{"compound": "Cs2SiH6", "space_group": "P-3m1", "system": "(11-20) surface, 11.5 Å film", "method": "hybrid DFT (HSE06)", "calculated direct gap Eg,dir [eV]": 2.812}
{"compound": "(001) NaCl-type AsU surface", "system": "t_film = 8.5 Å", "method": "DFT (r2SCAN)", "magnetic moment [Bohr magnetons per atom]": 1.30}
{"compound": "AlMn", "space_group": "No. 221", "system": "point defect Bi_Mn, sublattice concentration 1/16", "method": "DFT (PBEsol)", "remark": "doubtful", "total magnetic moment per cell [μB]": 25.25}
{"compound": "MoTe2", "space_group": "P-6m2", "system": "sheet, 4 layers", "method": "revTPSS", "remark": "doubtful", "electron band mass [m0]": 0.53}
{"compound": "chalcopyrite-type Sb2SnZn", "system": "point defect Nb_Sn, sublattice concentration 1/8", "method": "DFT (r2SCAN)", "remark": "doubtful: the k-mesh, or the interpolation on it, may be too coarse", "cell parameter a [Å]": 6.339, "c lattice constant [Å]": 12.52}
{"compound": "Ag5Al", "space_group": "P4/mmm", "system": "neutral Ag vacancy (site 3 of 3), 24-atom cell, Ag-rich", "method": "hybrid DFT (HSE06)", "remark": "doubtful: it includes the strain energy of another functional's geometry", "formation enthalpy [eV]": 0.82}
{"compound": "ordered BaIrAl3.5In0.5", "space_group": "No. 10", "method": "DFT (r2SCAN)", "average distance between In and its 2 nearest neighbours [Å]": 2.598, "average distance between Al and its 2 nearest neighbours [Å]": 2.591}
{"compound": "Ti4C2AsP", "space_group": "P-6m2", "system": "neutral Ti interstitial, 32-atom cell, from the pure elements", "method": "PET-OMAD-S (machine-learned potential)", "formation enthalpy [eV]": 3.77}